G0W0@ωB97X-D3(BJ)//ωB97X-D3(BJ) predicts that gaseous SiCl3(NEtMe) (name: trichloro(ethylmethylamino)silane) (remark: not checked against measurements) has a negative of the energy of occupied level 15 relative to vacuum, counted from the highest, degenerate levels grouped of 20.5 eV, a negative of the energy of occupied level 16 relative to vacuum, counted from the highest, degenerate levels grouped of 22.3 eV, a negative of the energy of occupied level 17 relative to vacuum, counted from the highest, degenerate levels grouped of 24.4 eV, a negative of the energy of occupied level 18 relative to vacuum, counted from the highest, degenerate levels grouped of 25.3 eV, a negative of the energy of occupied level 19 relative to vacuum, counted from the highest, degenerate levels grouped of 26.2 eV and a negative of the energy of occupied level 20 relative to vacuum, counted from the highest, degenerate levels grouped of 28.5 eV.